## ordered Hf0.5Zr0.5O2 (space group No. 7), Sc_Hf–Y_Hf, polar orthorhombic phase, Hf and Zr in alternate (001) planes, charge -1, spin 1/2, about C1 symmetry, nucleus: Zr with 7 O at 2.04 to 2.24 Å, 2.14 Å from the atom with the most spin
PBEsol on HSE06 geometries results
remark: this charge is never the stable one; the isotropic part is numerically unsure by about 3 MHz; the isotropic part lacks core polarization
isotropic ⁹¹Zr hyperfine coupling a: 4.96 MHz

## monoclinic ZrO2 (space group P21/c), N on O's site next to Sc on Zr's site, charge +1, spin 1/2, on the O site with 3 Zr at a mean 2.09 Å, about C1 symmetry, nucleus: Zr with 7 O at 2.08 to 2.28 Å, 3.14 Å from the atom with the most spin
DD-PBE0 on HSE06 geometries results
remark: the isotropic part is numerically unsure by about 3 MHz; the isotropic part lacks core polarization
isotropic ⁹¹Zr hyperfine coupling a: -13.9 MHz